With TASK, we obtain for TlCrF6 (R-3) a largest atomic spin magnetic moment of 2.976 μB.

Calculations on IrGe4 (P3121) (-1.5% biaxial strain in the (0001) plane) with HISS yield an average volume per atom of 16.7 Å3/atom.

Calculations on Pb4Sn3S2Te5 (Cm) with MACE-MPA-0 (machine-learned potential) yield an E_form of -0.39 eV/atom.

Calculations on Nb2SnMoSe8 (Pmm2) with SCAN yield a computed band gap E_g of 0.00 eV.

With PET-OMat-S (machine-learned potential), we obtain for VRe (P21/m) (+3% shear strain between [010] and [100]) an energy relative to the unstrained structure of 5.085 meV atom⁻¹ and a tangential stress of 3.815 GPa.

Calculations on Ga2Te2S3 (C2/m) with r2SCAN+rVV10 yield an electron effective mass of 0.37 mₑ.

Calculations on HfTi3C2N2 (Pmmm) (+1% biaxial strain in the (001) plane) with LDA yield a D(E) averaged from about 0.2 eV below to about 0.2 eV above E_F of 0.310 states/eV per atom.

Calculations on Au4ZrS4 (I-42m) with SevenNet-0 (machine-learned potential) yield an E_form of -0.32 eV/atom.

Calculations on Al2TaC2 (Immm) (at 1.5 GPa) with r²SCAN yield a maximum first-shell bond length around tantalum of 2.179 Å and a (V − V_0)/V_0 of -0.764 %.

Calculations on Cd2Zn2S3Se (R3m) with PET-MAD-S 1.6+D3(BJ) (machine-learned potential) yield a C44 of 17.37 GPa, a Poisson's ratio (Hill) of 0.352, a longitudinal sound speed in the polycrystalline material of 4.378 km s⁻¹, a S-wave velocity of the polycrystalline material of 2.090 km s⁻¹ and a θ_D from the mean sound velocity of 246.7 K.

In the lab, MoS2 (phase not stated) shows a Young's modulus of 270 GPa (single and few-layer). Calculations on MoS2 (C2/m) with rVV10 yield a Hill-averaged shear modulus G_H of 33.78 GPa, an E_Hill of 84.80 GPa and a Poisson's ratio (Hill) of 0.255.

Calculations on FrKNaP (P-3m1) with HSE yield a C33 of 2.51 GPa and a C44 of 1.46 GPa.